Simulation summary

A (001) slab of Au3Pd4 (space group Immm) was studied in r²SCAN, where its E_surf equals 1.46 J/m².
The (10-14) surface of La2MgNiO6 (space group R-3) (no spin) was studied in r2SCAN+U, where its E_surf equals 1.38 J/m².
A (110) slab of CdInSbTe (space group Pca2_1) was studied in r2SCAN+rVV10, where its E_surf equals 0.42 J/m².
A (100) slab of InK2Sb (space group Cmcm) was studied in r²SCAN (remark: perhaps lowered by a distortion), where its E_surf equals 0.08 J/m².
Within r²SCAN, a (10-12) slab of Bi3In3Zr10 (space group P-62m) is found to have an E_surf of 1.41 J/m².
A (110) slab of Mg3Te4Zn (space group I-42m) was studied in r²SCAN, where its E_surf equals 0.36 J/m².
Within PBEsol, a (10-13) slab of La2NiP2 (space group P6_3/mmc) (NM calculation) is found to have an E_surf of 1.11 J/m².
Within r²SCAN, a (021) slab of Ag2Se3Si (space group Cc) is found to have an E_surf of 0.32 J/m².
Within r²SCAN, the (102) surface of CuMg2InSe4 (space group I-42m) is found to have an E_surf of 0.50 J/m².
Within r²SCAN, the (150) surface of CaBi2 (space group Cmcm) is found to have an E_surf of 0.48 J/m².
A (0001) slab of ilmenite potassium metaantimonate was studied in r²SCAN, where its E_surf equals 0.27 J/m².
Within r2SCAN+rVV10, a (30-1) slab of As3PSn2Zn2 (space group C2) is found to have an E_surf of 0.87 J/m².